Simulation summary

We ran PBE on KCsTeCl<sub>6</sub> (space group F-43m, #216) (under uniaxial strain of +1% in the [110] direction) and found that its average volume per atom is 32.9 Å^3/atom. We ran rev-vdW-DF2 on PbSiCSn (space group P3m1, #156) and found that its electronic DOS in a window of about ±0.4 eV centered on the Fermi energy is 0.370 states/eV per atom. When GaIn<sub>3</sub>PAs<sub>3</sub> (space group Pmm2, #25) (under uniaxial strain of +1.5% in the [100] direction) is calculated with PBEsol, the lattice constant a is 4.253 Å, the cell length b is 4.187 Å, the unit cell dimension c is 11.80 Å, the ρ is 5.293 g/cm3, the average nearest-neighbor distance is 2.549 Å and the shortest Ga–neighbor distance in the first coordination shell is 2.491 Å. When bcc elemental iron (space group Im-3m, #229) is calculated with PBE, the bulk modulus B is 194 GPa. When Fe (Im-3m) is measured, the bulk modulus is 173 GPa (single crystal, from single-crystal elastic constants).